Computed values

At the GGA-PBE level, a neutral In-on-P antisite in In4PN3 (P-43m) (32-atom cell) (remark: doubtful: the moment doesn't fit the electron count, so bands are partly filled on this k-mesh) shows a calculated E_gap (HOMO-LUMO) of 0.000 eV.

At the r2SCAN+D3(BJ) level, Te-site P (site 2 of 2) in Mo2SSe2Te (P3m1) (1-in-6 replacement) shows a calculated E_gap (HOMO-LUMO) of 0.000 eV.

At the LDA level, a neutral Te monovacancy (site 5 of 6) in BiSb3Te6 (Cm) (calculated in a cell of 30 atoms) shows a calculated E_gap (HOMO-LUMO) of 0.164 eV.

According to r²SCAN, a neutral In vacancy (next to 1 As, 2 P and 1 Sb) in In6P4SbAs (C222) (24-atom cell) has a calculated E_gap (HOMO-LUMO) of 0.000 eV.